Crystal, Symmetry, System, Theory, Remark, ⁹¹Zr isotropic hyperfine coupling constant [MHz]
monoclinic ZrO2, P21/c, "Cr on Zr's site, charge -1, spin 3/2, about C1 symmetry, nucleus: Zr with 7 O at 2.05 to 2.27 Å, 3.12 Å from the atom with the most spin", r2SCAN on HSE06 geometries, hardly checked against measurements for such a metal; the isotropic part is numerically unsure by about 3 MHz; the isotropic part lacks core polarization; in a test radical the isotropic part was over 25% off the all-electron value, -3.62
zirconium orthosilicate (ZrSiO₄), I4₁/amd, "missing zirconium atom, charge -1, spin 1/2, about C1 symmetry, nucleus: Zr with 8 O at 1.98 to 2.38 Å, 2.38 Å from the atom with the most spin", PBEsol on HSE06 geometries, this charge is never the stable one; the state is in doubt; the isotropic part is numerically unsure by about 3 MHz; the isotropic part lacks core polarization, 6.19